First-principles data

PBE+D3(BJ) predicts that the (010) surface of Ga₂AlP₃ [Imm2] (11.7 Å thick layer) has an electron affinity of 4.32 eV.

DFT (PBEsol) predicts that the (100) surface of Sr₄CuCoN₄ [C2/m] (12.4 Å thick layer) has an ionization energy of 2.03 eV.

PBE+D3 predicts that a sheet of Sn2ZnO3 [P21/m] (1 layer) has a formation energy of -1.05 eV/atom.

DFT (PBE) predicts that Cd-site Bi (BiCd) in Mg₂CdZnO₄ [R3m] (1 out of 4) has a lattice constant a of 3.123 Å, a lattice constant c of 31.37 Å, a mean distance from the doped site to its 6 nearest neighbours of 2.426 Å and a change in volume per atom of 2.860 %.